formula; symmetry; functional; result
ZnPtTiMg; F-43m; DFT-r2SCAN; volume per atom 15.2 Å³ per atom
PuHgO4; P21/c; DFT-r2SCAN; "density-of-states mass of conduction electrons 1.9 m₀; effective density of states for electrons at T = 300 K 6.5e+19 cm^-3; ΔE to next CB (same spin) 0.22 eV; energy separation to the opposite-spin conduction band minimum 0.61 eV; hole effective mass 3.1 m₀; effective hole mass for density of states calculations 4.4 m₀"
CuPt7Pd2Sb2; Cmmm; DFT-r2SCAN; "average Bader charge of Pd -0.13 e; average Bader charge of Pt -0.28 e; average Bader charge of Cu 0.47 e; average Bader charge of Sb 0.89 e"
KO3; I4/mcm; r2SCAN shifted to the HSE06 gap; "direct absorption onset at α = 1 μm⁻¹ 3.38 eV; calculated optical absorption onset relative to Eg 0.02 eV; direct absorption onset at α = 10 μm⁻¹ 3.42 eV; absorption coefficient at 589 nm from direct transitions 0.00 per μm; η_max of an ideal 0.5 μm thick solar cell (direct transitions only) 1.0 %"